DFT results

Within HSE06@PBE, the (010) surface plane of cadmium orthostannate (Cd2SnO4) in Pbam (5.0 Å film) is found to have an E_vac − E_CBM of 4.7 eV.